gaseous Y(OEt)3, name: triethoxoyttrium; binary-encounter-Bethe (BEB) theory on Hartree-Fock orbitals with an ωB97M-V threshold (remark: not checked against measurements); electron-impact ionization rate constant (Maxwellian EEDF, Te = 2 eV): 5.2e-16 m³/s; electron-impact ionization rate constant (Maxwellian EEDF, Te = 3 eV): 4.3e-15 m³/s; electron-impact ionization rate constant (Maxwellian EEDF, Te = 5 eV): 2.9e-14 m³/s; electron-impact ionization rate constant (Maxwellian EEDF, Te = 10 eV): 1.6e-13 m³/s
monoclinic ZrO2 (P21/c), N on O's site next to Ti on Zr's site, charge +2, spin 1/2, on the O site with 3 Zr at a mean 2.09 Å, about C1 symmetry; r2SCAN on HSE06 geometries; total spin population on the N atoms: 0.77 electrons; total spin population on the O atoms: 0.25 electrons; total spin population on the Ti atoms: -0.04 electrons; total spin population on the Zr atoms: 0.02 electrons